Compound & Symmetry & measured & Method & Result \\
\hline
AlPt2Y & Fm-3m, No. 225 & - & r2SCAN & mean atomic volume 17.9 Å3/atom \\
rutile-type ZrO2 & P4_2/mnm, No. 136 & ZrO2 (phase not stated): band gap 5.8 eV & DD-r2SCANH with spin-orbit coupling & calculated bandgap energy 6.05 eV \\